Computed values

HfZrTaTe₆ (space group P3m1, No. 156); LDA; average DOS within approximately ±0.2 eV of the Fermi level: 0.472 states/eV per atom
Ni3Ag2Cu2 (space group C2/m); LDA; average DOS within approximately ±0.2 eV of the Fermi level: 0.880 states/eV per atom; spin polarisation in the vicinity of the Fermi level: -46.25 %; largest atomic spin magnetic moment: 0.373 μ_B
Na₂CuSnCl₆ (space group R3, No. 146), at 1 gigapascals; WC; average DOS within approximately ±0.2 eV of the Fermi level: 0.213 states/eV per atom
Cu₄Si (space group I4/m, No. 87), uniaxial [110] strain of +1%; rVV10; average DOS within approximately ±0.2 eV of the Fermi level: 0.257 states/eV per atom
HfZrCN (space group P4mm, No. 99); optB88-vdW; average DOS within approximately ±0.2 eV of the Fermi level: 0.210 states/eV per atom
RhCu4Al5 (space group C2/m), +4.5% biaxial strain in the (010) plane, other dimensions held; HISS; average DOS within approximately ±0.2 eV of the Fermi level: 0.235 states/eV per atom; E_strain: 47.66 meV/atom; average in-plane stress (tensile positive): 10.59 GPa
A15 Nb₃Ge; MS2; average DOS within approximately ±0.2 eV of the Fermi level: 1.405 states/eV per atom
PtFe₄Ni₃ (space group C2, No. 5); HSE06; average DOS within approximately ±0.2 eV of the Fermi level: 0.343 states/eV per atom; spin polarisation in the vicinity of the Fermi level: -42.24 %; largest atomic spin magnetic moment: 3.360 μ_B
HfVMo₂N₄ (space group P3m1, No. 156), under biaxial strain of -0.5% in the (0001) plane; GGA-PBEsol (remark: doubtful: the average over energy may be far from the value at the Fermi level itself, and can even change the other way); average DOS within approximately ±0.2 eV of the Fermi level: 0.440 states/eV per atom
NbV2Si (space group Ama2); GGA-PBEsol; average DOS within approximately ±0.2 eV of the Fermi level: 1.351 states/eV per atom; G_H: 66.74 GPa; E_VRH: 180.2 GPa; ν (Hill average): 0.350; longitudinal acoustic velocity (polycrystalline average): 6.578 km/s; transverse elastic wave velocity in the polycrystal: 3.160 km/s
LaZn3Al (space group I4mm); GGA-PBEsol; average DOS within approximately ±0.2 eV of the Fermi level: 0.441 states/eV per atom
Ti₅Co₄Al (space group P4/mmm, No. 123); GGA-PBEsol; average DOS within approximately ±0.2 eV of the Fermi level: 0.974 states/eV per atom; spin polarisation in the vicinity of the Fermi level: 12.85 %; largest atomic spin magnetic moment: 0.634 μ_B
Ta₅Pb (space group Cmmm, No. 65); HSE06; average DOS within approximately ±0.2 eV of the Fermi level: 0.471 states/eV per atom; G_H: 77.12 GPa; E_VRH: 204.0 GPa; ν (Hill average): 0.322; longitudinal acoustic velocity (polycrystalline average): 4.236 km/s; transverse elastic wave velocity in the polycrystal: 2.169 km/s
Pd₂B (space group Pnnm, No. 58), under biaxial strain of +0.75% in the (001) plane; GGA-PBEsol; average DOS within approximately ±0.2 eV of the Fermi level: 0.269 states/eV per atom; E_strain: 1.126 meV/atom; average in-plane stress (tensile positive): 1.983 GPa
WCuAl (space group Imma); HSE06; average DOS within approximately ±0.2 eV of the Fermi level: 0.206 states/eV per atom
TiMn₂S₆ (space group P3̄m1, No. 164); rev-vdW-DF2; average DOS within approximately ±0.2 eV of the Fermi level: 0.375 states/eV per atom; spin polarisation in the vicinity of the Fermi level: -27.50 %; largest atomic spin magnetic moment: 2.781 μ_B; magnetocrystalline anisotropy energy (positive for an easy axis): -0.025 meV/atom; uniaxial magnetocrystalline anisotropy constant K_u (positive for easy axis): -0.224 MJ/m³; orbital part of the moment on the most strongly magnetic element: 0.001 μ_B
MnCoPdAu6 (space group Cm); r2SCAN+rVV10; average DOS within approximately ±0.2 eV of the Fermi level: 0.320 states/eV per atom; spin polarisation in the vicinity of the Fermi level: -14.93 %; largest atomic spin magnetic moment: 4.375 μ_B
HfCuGa₂ (space group Cmcm, No. 63); r²SCAN; average DOS within approximately ±0.2 eV of the Fermi level: 0.429 states/eV per atom
Y₂NiZn₃ (space group Pmm2, No. 25), with the lattice vectors of La₂NiZn₃; r²SCAN; average DOS within approximately ±0.2 eV of the Fermi level: 0.734 states/eV per atom
Li₈Ga (space group I4/mmm, No. 139); GGA-PBEsol (remark: doubtful); average DOS within approximately ±0.2 eV of the Fermi level: 0.399 states/eV per atom
Hf₃Zr₃PtSb₂ (space group P6̄2m, No. 189), (112̄0)-plane biaxial strain: +1%, cell clamped out of plane; rMS-RPBEl; average DOS within approximately ±0.2 eV of the Fermi level: 0.632 states/eV per atom
PtPd (space group Pmmn, No. 59); r²SCAN; average DOS within approximately ±0.2 eV of the Fermi level: 1.879 states/eV per atom; average electron speed at the Fermi level: 2.709 10⁵ m/s; G_H: 52.86 GPa; E_VRH: 147.3 GPa; ν (Hill average): 0.393; longitudinal acoustic velocity (polycrystalline average): 4.256 km/s
Ti₃WCN₂ (space group Imm2, No. 44); r²SCAN; average DOS within approximately ±0.2 eV of the Fermi level: 0.405 states/eV per atom
211 MAX phase Ti₂AlC, uniaxial [0001] strain of +1%; WC; average DOS within approximately ±0.2 eV of the Fermi level: 0.353 states/eV per atom
Ni₄AgCuAl₂ (space group R3̄m, No. 166); GGA-PBEsol; average DOS within approximately ±0.2 eV of the Fermi level: 0.562 states/eV per atom
alpha-Fe₂O₃ (space group R3̄c, No. 167), at 5 gigapascals; optB88-vdW+SOC (remark: doubtful: the result may owe much to the strain of another method's geometry); average DOS within approximately ±0.2 eV of the Fermi level: 0.806 states/eV per atom; largest atomic spin magnetic moment: 0.927 μ_B; maximum absolute local orbital moment: 0.041 μ_B; vs experiment: Fe2O3 (α, R-3c) at ambient pressure: ordered moment = 4.9 μB (for Fe, 4.2 K)
UNi2Sn (space group Fm-3m); rSCAN; average DOS within approximately ±0.2 eV of the Fermi level: 1.040 states/eV per atom; average electron speed at the Fermi level: 2.088 10⁵ m/s
MoRh₄ (space group I4/mmm, No. 139); vdW-DF-cx (remark: doubtful); average DOS within approximately ±0.2 eV of the Fermi level: 1.134 states/eV per atom
Ni₄Ag₅ (space group I4/mmm, No. 139); mTASK; average DOS within approximately ±0.2 eV of the Fermi level: 0.524 states/eV per atom; spin polarisation in the vicinity of the Fermi level: -52.17 %; largest atomic spin magnetic moment: 0.723 μ_B
L12 Ni₃Fe (space group Pm3̄m, No. 221), under biaxial strain of +4.5% in the (111) plane; MS2 (remark: doubtful: the run may have ended in a false, metastable or unconverged electronic or spin state); average DOS within approximately ±0.2 eV of the Fermi level: 0.527 states/eV per atom; average electron speed at the Fermi level: 4.288 10⁵ m/s; spin polarisation in the vicinity of the Fermi level: -44.68 %; largest atomic spin magnetic moment: 3.096 μ_B; vs experiment: unstrained Ni3Fe (Pm-3m): ordered moment = 3 μB (for Fe, ordered alloy, approximate value, neutron scattering)
Sr₂Ni₂As₂N (space group C2/m, No. 12); r²SCAN; average DOS within approximately ±0.2 eV of the Fermi level: 0.572 states/eV per atom
Cs2LiVI6 (space group P-3m1), +2% uniaxial strain along [0001]; PBEsol+SOC; average DOS within approximately ±0.2 eV of the Fermi level: 0.696 states/eV per atom; largest atomic spin magnetic moment: 1.983 μ_B; maximum absolute local orbital moment: 0.119 μ_B